crystal	space group	case	theory	result
GeSb2SeTe3	Pm, no. 6	-2% biaxial strain in the (001) plane	rev-vdW-DF2	energy relative to the unstrained cell 5.649 meV/atom; mean in-plane stress, positive in tension -1.529 GPa
Co7Pt	Fmm2, no. 42	on the lattice of Ru7Pt	LDA	net magnetic moment 1.56 μB/atom
BeAs2	C2/c, no. 15	+1.6% biaxial strain in the (001) plane	MACE-MPA-0 (machine-learned potential)	volume 19.7 Å³/atom
TaWV2C4	C2/m, no. 12	-	r²SCAN+D3(BJ)	volume 9.8 Å³/atom